Formula; Functional; Remark; Result
lone Ir adatom at a step of V(110) whose edge runs along a close-packed row; RPBE; "the same calculation in r2SCAN+rVV10 missed its lab check on barriers; the program warned about an electronic state"; "E_a for hopping on the upper terrace 0.439 eV; Ehrlich-Schwoebel (ES) barrier, hopping mechanism, as descent saddle minus terrace saddle 1.383 eV; Ehrlich–Schwoebel barrier for exchange (step-descent saddle energy minus terrace saddle energy) 0.118 eV"
a single Mo adatom at a B step (with a triangular microfacet) of Os(0001); r2SCAN+rVV10; this method missed its lab check on barriers; "E_a for hopping on the upper terrace 0.679 eV; diffusion barrier for hopping along the lower step edge 0.789 eV; activation energy for hopping down over the step edge, starting at the upper edge 0.723 eV; Ehrlich-Schwoebel (ES) barrier, hopping mechanism, as descent saddle minus terrace saddle 0.246 eV; activation energy for step descent via the exchange mechanism, starting at the upper edge 1.076 eV; Ehrlich–Schwoebel barrier for exchange (step-descent saddle energy minus terrace saddle energy) 0.598 eV"
single zinc adatom at an A-type step, with its square microfacet, on Au(111); r2SCAN+rVV10; this method missed its lab check on barriers; "E_a for hopping on the upper terrace 0.119 eV; diffusion barrier for hopping along the lower step edge 0.539 eV; activation energy for hopping down over the step edge, starting at the upper edge 0.162 eV; Ehrlich-Schwoebel (ES) barrier, hopping mechanism, as descent saddle minus terrace saddle -0.064 eV; activation energy for step descent via the exchange mechanism, starting at the upper edge 0.057 eV; Ehrlich–Schwoebel barrier for exchange (step-descent saddle energy minus terrace saddle energy) -0.170 eV"
a single Co adatom at a B step (with a triangular microfacet) of Ag(111); RPBE; the same calculation in r2SCAN+rVV10 missed its lab check on barriers; "E_a for hopping on the upper terrace 0.057 eV; diffusion barrier for hopping along the lower step edge 0.276 eV; activation energy for hopping down over the step edge, starting at the upper edge 0.385 eV; Ehrlich-Schwoebel (ES) barrier, hopping mechanism, as descent saddle minus terrace saddle 0.300 eV; activation energy for step descent via the exchange mechanism, starting at the upper edge 0.066 eV; Ehrlich–Schwoebel barrier for exchange (step-descent saddle energy minus terrace saddle energy) -0.019 eV"
a single Sn adatom at an A step (with a square microfacet) of Pd(111); RPBE; "the same calculation in r2SCAN+rVV10 missed its lab check on barriers; the slab's magnetism may be an artefact"; "E_a for hopping on the upper terrace 0.112 eV; diffusion barrier for hopping along the lower step edge 0.359 eV; activation energy for hopping down over the step edge, starting at the upper edge 0.546 eV; Ehrlich-Schwoebel (ES) barrier, hopping mechanism, as descent saddle minus terrace saddle 0.555 eV; activation energy for step descent via the exchange mechanism, starting at the upper edge 0.255 eV; Ehrlich–Schwoebel barrier for exchange (step-descent saddle energy minus terrace saddle energy) 0.264 eV"
a single Pd adatom at a close-packed step of Cu(100); GGA-PBEsol; the same calculation in r2SCAN+rVV10 missed its lab check on barriers; "E_a for hopping on the upper terrace 0.760 eV; diffusion barrier for hopping along the lower step edge 0.396 eV; activation energy for hopping down over the step edge, starting at the upper edge 1.245 eV; Ehrlich-Schwoebel (ES) barrier, hopping mechanism, as descent saddle minus terrace saddle 0.471 eV; activation energy for step descent via the exchange mechanism, starting at the upper edge 0.662 eV; Ehrlich–Schwoebel barrier for exchange (step-descent saddle energy minus terrace saddle energy) -0.112 eV"
a single Al adatom at a B step (with a triangular microfacet) of Ru(0001); GGA-PBEsol; the same calculation in r2SCAN+rVV10 missed its lab check on barriers; "E_a for hopping on the upper terrace 0.200 eV; diffusion barrier for hopping along the lower step edge 0.319 eV; activation energy for hopping down over the step edge, starting at the upper edge 0.646 eV; Ehrlich-Schwoebel (ES) barrier, hopping mechanism, as descent saddle minus terrace saddle 0.584 eV; activation energy for step descent via the exchange mechanism, starting at the upper edge 0.718 eV; Ehrlich–Schwoebel barrier for exchange (step-descent saddle energy minus terrace saddle energy) 0.656 eV"
one adsorbed gold atom at a step with a triangular microfacet (B type) on the (0001) surface of hafnium; GGA-PBEsol; the same calculation in r2SCAN+rVV10 missed its lab check on barriers; "E_a for hopping on the upper terrace 0.193 eV; diffusion barrier for hopping along the lower step edge 0.303 eV; activation energy for hopping down over the step edge, starting at the upper edge 0.722 eV; Ehrlich-Schwoebel (ES) barrier, hopping mechanism, as descent saddle minus terrace saddle 0.598 eV; activation energy for step descent via the exchange mechanism, starting at the upper edge 0.591 eV; Ehrlich–Schwoebel barrier for exchange (step-descent saddle energy minus terrace saddle energy) 0.467 eV"
single indium adatom at an A-type step, with its square microfacet, on Ni(111); r2SCAN+rVV10; this method missed its lab check on barriers; "E_a for hopping on the upper terrace 0.067 eV; diffusion barrier for hopping along the lower step edge 0.198 eV; activation energy for hopping down over the step edge, starting at the upper edge 0.258 eV; Ehrlich-Schwoebel (ES) barrier, hopping mechanism, as descent saddle minus terrace saddle 0.305 eV; activation energy for step descent via the exchange mechanism, starting at the upper edge 0.701 eV; Ehrlich–Schwoebel barrier for exchange (step-descent saddle energy minus terrace saddle energy) 0.748 eV"
one adsorbed nickel atom at a step with a triangular microfacet (B type) on the (0001) surface of zirconium; GGA-PBEsol; "the same calculation in r2SCAN+rVV10 missed its lab check on barriers; the adatom is metastable, as it's lower once it enters or rearranges the surface"; "E_a for hopping on the upper terrace 0.191 eV; diffusion barrier for hopping along the lower step edge 0.078 eV; activation energy for hopping down over the step edge, starting at the upper edge 1.350 eV; Ehrlich-Schwoebel (ES) barrier, hopping mechanism, as descent saddle minus terrace saddle 1.163 eV; activation energy for step descent via the exchange mechanism, starting at the upper edge 0.241 eV; Ehrlich–Schwoebel barrier for exchange (step-descent saddle energy minus terrace saddle energy) 0.054 eV"